orthorhombic Al$_2$PdY (Cmcm, #63) was studied in r2SCAN, where its resistivity at 300 K equals 27.5 μΩ cm.
chalcopyrite GeP$_2$Zn was studied in LDA, where its calculated smallest direct gap equals 1.199 eV. In experiments on GeP2Zn (I-42d), the smallest direct gap is 2.37 eV (chalcopyrite, 298 K).
orthorhombic CNTi$_2$V$_2$ (Imm2, #44) was studied in r2SCAN, where its density equals 5.162 g/cm³, its mean distance to the nearest neighbour equals 1.984 Å, its lattice constant a equals 3.910 Å, its lattice constant b equals 4.280 Å, its lattice constant c equals 8.599 Å and its mean distance from the V site to its 3 nearest neighbours equals 1.964 Å.
Within LDA, orthorhombic Ag$_2$AsS$_3$ (Imm2, #44) ((100) in-plane biaxial strain of -4.5%) is found to have a volume of 19.6 Å³/atom.
rhombohedral Cu$_3$NbSe$_3$Te (R3m, #160) was studied in AM05+U, where its electron effective mass equals 0.98 m_e.
Within HSE06, orthorhombic Ba$_2$FeO$_3$ (Immm, #71) is found to have a largest spin moment on one atom of 3.557 μB.
orthorhombic CuIr$_4$Ta$_3$ (Pmmm, #47) was studied in HISS, where its bulk modulus equals 302 GPa.
Within PBEsol, CoMo3 (Immm) (+1% uniaxial strain along [001]) is found to have a volume of 14.3 Å³/atom.